First-principles data

According to r2SCAN molecular dynamics, the recoil ejection of Hf from the surface of fluorinated monoclinic HfO2(001), with 7.6 bridging F per nm² (kick along the outward normal to the Hf atom, which has 4 Hf-O and 2 Hf-F bonds to the surface and lies 1.13 Å below the highest atom, 1.06 nm² cell at 0 K, one trajectory after a recoil of 17.35 eV) (remark: may be off, as the trajectory didn't conserve energy well) has an outward z-displacement of Hf at time 13.72 fs of 0.58 angstrom, an outward z-displacement of Hf at time 25.44 fs of 1.02 angstrom, an outward z-displacement of Hf at time 41.09 fs of 1.55 angstrom, an outward z-displacement of Hf at time 58.63 fs of 2.08 angstrom, an outward z-displacement of Hf at time 76.63 fs of 2.53 angstrom and an outward z-displacement of Hf at time 103.55 fs of 3.03 angstrom.